SnHfPb$_{2}$O$_{6}$ (No. 123); DFT-HSE06; calculated minimum direct band gap 3.620 eV
Sn$_{2}$Ge$_{2}$SeS$_{2}$Te (No. 6), +1.6% uniaxial strain along [001]; rev-vdW-DF2; calculated minimum direct band gap 0.572 eV
ordered Hf$_{0.25}$Zr$_{0.75}$O$_{2}$ (No. 25), -1.6% biaxial strain in the (100) plane; DFT-r2SCAN; calculated minimum direct band gap 4.694 eV
ordered SnS$_{1.75}$Se$_{0.25}$ (No. 160), -2.4% biaxial strain in the (10-10) plane, other dimensions held; DFT (LDA); calculated minimum direct band gap 0.536 eV